First-principles data

- BaLaAgTe$_{2}$S (Cmcm, no. 63): r²SCAN+rVV10 mean on-site interatomic force constant (IFC) for Ag 50 N/m, mean on-site interatomic force constant (IFC) for Ba 55 N/m, mean on-site interatomic force constant (IFC) for La 105 N/m, mean on-site interatomic force constant (IFC) for Te 80 N/m, mean on-site interatomic force constant (IFC) for S 79 N/m